{"compound": "Ag6AuSb (silver gold antimonide)", "space_group": "P4/mmm", "method": "r2SCAN meta-GGA", "imaginary part of the interband dielectric function at 0.5 eV": 77, "imaginary part of the interband dielectric function at 0.75 eV": 57, "imaginary part of the interband dielectric function at 1 eV": 47, "imaginary part of the interband dielectric function at 1.25 eV": 27, "imaginary part of the interband dielectric function at 1.5 eV": 19, "imaginary part of the interband dielectric function at 2 eV": 12}